Ho2CuGe4O12 in No. 2 was studied in r2SCAN and HSE06, where its highest polar longitudinal frequency equals 908 cm-1. Within r2SCAN+SOC, conduction electrons in La2O2(O2) in No. 12 is found to have a Seebeck coefficient at 600 K (doping 1e+18 per cm³) of -674 μV/K, a Seebeck coefficient at 600 K (doping 1e+19 per cm³) of -476 μV/K, a Seebeck coefficient at 600 K (doping 1e+20 per cm³) of -283 μV/K and a Seebeck coefficient at 600 K (doping 1e+21 per cm³) of -116 μV/K.